First-principles data

tetragonal Pt2MnZr (I4/mmm); r2SCAN meta-GGA; small-sphere absorption in water over the 400–700 nm range 14 μm²/μm³; small-sphere absorption in water over the 700–1350 nm range 3.3 μm²/μm³
Sr2Pt3CuZn4 (P-4m2); r2SCAN meta-GGA; ε′(633 nm) -10; imaginary permittivity ε″ at 633 nm 17
YSc2Cu3 (P4/mmm); r2SCAN meta-GGA; ω_p 4.91 eV; root-mean-square Fermi velocity 5.29 ×10⁵ m/s; ρλ 11.2 ×10⁻¹⁶ Ω m²; ħω_p,min 4.04 eV; largest principal plasma frequency 5.29 eV; product of resistivity and electron mean free path along the most favourable axis 9.54 ×10⁻¹⁶ Ω m²
orthorhombic AlInZnF6 (Imma); r2SCAN meta-GGA; E(VB) − E(VB−1) 0.15 eV